Simulation summary

crystal  case  theory  remark  result
clean TiN(100) surface  reaction [C4H9S]* + Mo(PhEt)2 → [C4H9S]Mo(PhEt)* + PhEt (Mo(PhEt)2 = bis(ethylbenzene)molybdenum) at a full inhibitor layer of butanethiol (bound by BuSH → C4H9S* + ½ H2; 5.6 per nm²), less one molecule per cell,, cell footprint 1.78 nm², gas pressure set to 10 Pa  transition-state theory on rev-vdW-DF2//r2SCAN+rVV10  not checked against measurements; a product has no bond to the surface, and might desorb; a structure isn't fully relaxed; from a constrained structure, not a true saddle; its electronic state is in doubt; the reference layer relaxed to a lower form; with estimated vibrations  log10 of the net rate per site in s⁻¹, ignoring competing reactions (150 °C) -38.2; log10 of the net rate per site in s⁻¹, ignoring competing reactions (250 °C) -31.3; log10 of the net rate per site in s⁻¹, ignoring competing reactions (350 °C) -26.5
amorphous HfO2 with 6.7 OH/nm²  reaction [C4H9S]* + Hf(NMe2)4 → NMe2* + [C4H9S]Hf(NMe2)3 (Hf(NMe2)4 = tetrakis(dimethylamido)hafnium) at a full inhibitor layer of butanethiol (bound by BuSH + OH* → C4H9S* + H2O; 3.3 per nm²), less one molecule per cell,, cell footprint 1.19 nm², gas pressure set to 10 Pa  transition-state theory on HSE06-D3(BJ)//r2SCAN+rVV10  not checked against measurements; from a constrained structure, not a true saddle; in the adsorbed product the ligand only bridges to the surface; one patch of a glass that a learned potential made; other bonds change too; the products lie above the transition state; the top may be a constrained point on the way into the layer; with estimated vibrations  log10 of the net rate per site in s⁻¹, ignoring competing reactions (150 °C) -4.3; log10 of the net rate per site in s⁻¹, ignoring competing reactions (250 °C) -2.9; log10 of the net rate per site in s⁻¹, ignoring competing reactions (350 °C) -1.9
bare Ru(0001)  reaction Ru(EtCp)2 → C14H17Ru* + H* (by C-H scission; Ru(EtCp)2 = bis(ethylcyclopentadienyl)ruthenium), 1.01 nm² cell, gas at 10 Pa  transition-state theory on optB88-vdW//r2SCAN+rVV10  r2SCAN+rVV10 missed its lab check on sticking probabilities; a higher saddle may lie on the way; assumes that the H is carried off; crowded by its periodic images; the adsorbed molecule has a nearly broken bond  log10 of the net rate per site in s⁻¹, ignoring competing reactions (150 °C) 4.2; log10 of the net rate per site in s⁻¹, ignoring competing reactions (250 °C) 4.1; log10 of the net rate per site in s⁻¹, ignoring competing reactions (350 °C) 4.1; log10 of the net rate per site in s⁻¹, ignoring competing reactions (450 °C) 4.1
amorphous SiO2 with 4.1 OH/nm²  reaction O-H* + Hf(MeCp)2Me2 → O-Hf(MeCp)2Me* + CH4 (Hf(MeCp)2Me2 = dimethylbis(methylcyclopentadienyl)hafnium) at a full inhibitor layer of bis(dimethylamino)dimethylsilane (bound by SiMe2(NMe2)2 + H* → SiC4H12N* + C2H7N; 2.1 per nm²), cell footprint 1.45 nm², gas pressure set to 10 Pa  transition-state theory on HSE06-D3(BJ)//r2SCAN+rVV10  not checked against measurements; one patch of a glass that a learned potential made; the slab has a lower form; with estimated vibrations  log10 of the net rate per site in s⁻¹, ignoring competing reactions (150 °C) -13.5; log10 of the net rate per site in s⁻¹, ignoring competing reactions (250 °C) -11.5; log10 of the net rate per site in s⁻¹, ignoring competing reactions (350 °C) -10.2
bare Cu(111)  reaction HfCl4 → HfCl3* + Cl* at a full inhibitor layer of (dimethylamino)dimethyl(octyl)silane (bound by SiMe2(nOct)(NMe2) → SiC12H28N* + ½ H2; 1.3 per nm²), 1.48 nm² cell, gas at 10 Pa  transition-state theory on rev-vdW-DF2//r2SCAN+rVV10  not checked against measurements; from a constrained structure, not a true saddle; the inhibitors move aside, over an unknown barrier; the product can fall back, so it assumes a further step that takes 1 s; the top may be a constrained point on the way into the layer; with estimated vibrations  log10 of the net rate per site in s⁻¹, ignoring competing reactions (150 °C) -7.7; log10 of the net rate per site in s⁻¹, ignoring competing reactions (250 °C) -8.5; log10 of the net rate per site in s⁻¹, ignoring competing reactions (350 °C) -9.1
amorphous Si3N4 with 4.3 NH2 and 4.3 NH per nm²  reaction CHO2* + H2 → HCOOH + H* at a full inhibitor layer of HCOOH (bound by HCOOH + NH2* → CHO2* + NH3; 4.3 per nm²), 1.16 nm² cell, gas at 10 Pa  transition-state theory on rev-vdW-DF2//r2SCAN+rVV10  r2SCAN+rVV10 missed its lab check on layers' densities and losses; its edge-sharing tetrahedra may be unusually reactive; one patch of a glass that a learned potential made; the loss may only thin the layer; the slab has a lower form  log10 of the net rate per site in s⁻¹, ignoring competing reactions (150 °C) -20.2; log10 of the net rate per site in s⁻¹, ignoring competing reactions (250 °C) -15.9; log10 of the net rate per site in s⁻¹, ignoring competing reactions (350 °C) -13.0; log10 of the net rate per site in s⁻¹, ignoring competing reactions (450 °C) -10.9
W(110) (clean surface)  reaction SiH3(NSi2H6) → SiH2(NSi2H6)* + H* at a full inhibitor layer of aniline (bound by aniline → C6H6N* + ½ H2; 2.0 per nm²), cell footprint 1.48 nm², gas pressure set to 10 Pa  transition-state theory on r2SCAN+rVV10  not checked against measurements; from a constrained structure, not a true saddle; other bonds change too; with estimated vibrations  log10 of the net rate per site in s⁻¹, ignoring competing reactions (150 °C) 4.4; log10 of the net rate per site in s⁻¹, ignoring competing reactions (250 °C) 4.3; log10 of the net rate per site in s⁻¹, ignoring competing reactions (350 °C) 4.3
amorphous TiO2 with 4.1 OH/nm²  reaction [C5H7O2]* + MoCl5 → Cl* + [C5H7O2]MoCl4* at a full inhibitor layer of acetylacetone (enol) (bound by Hacac + OH* → C5H7O2* + H2O; 2.0 per nm²), cell footprint 1.46 nm², gas pressure set to 10 Pa  transition-state theory on r2SCAN+rVV10  not checked against measurements; from a constrained structure, not a true saddle; in the adsorbed product the ligand only bridges to the surface; one patch of a glass that a learned potential made; the constraint may raise the top; the product can fall back, so it assumes a further step that takes 1 s; with estimated vibrations  log10 of the net rate per site in s⁻¹, ignoring competing reactions (250 °C) -4.9; log10 of the net rate per site in s⁻¹, ignoring competing reactions (400 °C) -6.9; log10 of the net rate per site in s⁻¹, ignoring competing reactions (550 °C) -8.2
Mo(110) (clean surface)  reaction HfCl4 → HfCl4* (between the inhibitors) at a full inhibitor layer of trimethoxy(propyl)silane (bound by Si(nPr)(OMe)3 → SiC5H13O2* + CH2O* + ½ H2; 2.0 per nm²), less one molecule per cell,, cell footprint 1.54 nm², gas pressure set to 10 Pa  transition-state theory on rev-vdW-DF2//r2SCAN+rVV10  not checked against measurements; from a constrained structure, not a true saddle; the top may be a constrained point on the way into the layer; with estimated vibrations  log10 of the net rate per site in s⁻¹, ignoring competing reactions (150 °C) -8.7; log10 of the net rate per site in s⁻¹, ignoring competing reactions (250 °C) -4.4; log10 of the net rate per site in s⁻¹, ignoring competing reactions (350 °C) -1.6
amorphous Al2O3 with 7.2 OH/nm²  reaction O-H* + MoO2Cl2 → O-MoO2Cl* + HCl at a full inhibitor layer of CF3COOH (bound by CF3COOH + OH* → C2O2F3* + H2O; 3.6 per nm²), less one molecule per cell,, cell footprint 1.11 nm², gas pressure set to 10 Pa  transition-state theory on ωB97M-V//r2SCAN+rVV10  not checked against measurements; one patch of a glass that a learned potential made; the slab has a lower form; with estimated vibrations  log10 of the net rate per site in s⁻¹, ignoring competing reactions (250 °C) 2.4; log10 of the net rate per site in s⁻¹, ignoring competing reactions (400 °C) 1.5; log10 of the net rate per site in s⁻¹, ignoring competing reactions (550 °C) 1.0
Co(0001) (clean surface)  reaction Hf(NO3)4 → HfN4O12* (with its ring open), cell footprint 0.84 nm², gas pressure set to 10 Pa  transition-state theory on optB88-vdW//r2SCAN+rVV10  r2SCAN+rVV10 missed its lab check on sticking probabilities; a lower path may exist; a lower, reacted state exists  log10 of the net rate per site in s⁻¹, ignoring competing reactions (150 °C) 4.1; log10 of the net rate per site in s⁻¹, ignoring competing reactions (250 °C) 4.0; log10 of the net rate per site in s⁻¹, ignoring competing reactions (350 °C) 4.0; log10 of the net rate per site in s⁻¹, ignoring competing reactions (450 °C) 4.0
hydroxylated monoclinic ZrO2 (-111) surface with a bridging OH density of 4.5 nm⁻²  reaction C4H10O3P* + H2O → BuPO3H2 + OH* at a full inhibitor layer of butylphosphonic acid (bound by BuPO3H2 + OH* → PC4H10O3* + H2O; 4.5 per nm²), cell footprint 1.33 nm², gas pressure set to 10 Pa  transition-state theory on optB88-vdW//r2SCAN+rVV10  r2SCAN+rVV10 missed its lab check on layers' densities and losses; a higher saddle may lie on the way; other bonds change too; the reference surface relaxed to a lower form  log10 of the net rate per site in s⁻¹, ignoring competing reactions (150 °C) -13.5; log10 of the net rate per site in s⁻¹, ignoring competing reactions (250 °C) -9.0; log10 of the net rate per site in s⁻¹, ignoring competing reactions (350 °C) -6.0; log10 of the net rate per site in s⁻¹, ignoring competing reactions (450 °C) -3.9